First-principles data

Task: estimate the r2SCAN+rVV10 fit to orders result for CrSeCl (Pmmn) (transition: Curie).
Answer: Weiss temperature θ from a fit to spin-configuration energies 305 K, spin-wave bandwidth (total-energy mapping method) 80 meV and spin-wave stiffness D from energy mapping 43 meV Å²

Q: What does PBE+U fit to orders give for V₂O₃F (Pc) (transition: Curie)?
A: The Weiss temperature θ from a fit to spin-configuration energies is 192 K, the spin-wave bandwidth (total-energy mapping method) is 147 meV and the spin-wave stiffness D from energy mapping is 96 meV Å².
When V2O3F (rutile, P42/mnm) is measured, the Curie-Weiss temperature is -70 K.